Calculated properties

Formula & System & Theory & Remark & Migration barrier of the Zr_Cu–V_Cu complex in the [-101] direction [eV] & Migration barrier of the Zr_Cu–V_Cu complex in the [1-21] direction [eV] \\
\hline
Zr diffusion along the coincidence interface of Cu(111) with Ta-terminated WC-type TaN(0001) & matched at 4:3 surface cells, rotated by 30°, TaN strained by -0.6% and -0.6% & DFT (r2SCAN) & this method missed its lab check; an idealized interface & 0.75 & 0.75 \\